Cu2Al (No. 63), (001) surface, 6.4-Å-thick slab by DFT (LDA) (remark: doubtful: it includes the strain energy of another functional's geometry) → specific surface energy 1.50 J/m^2
VW2 (No. 139) by DFT-PBEsol → DOS within ~0.4 eV of EF 0.508 states/eV per atom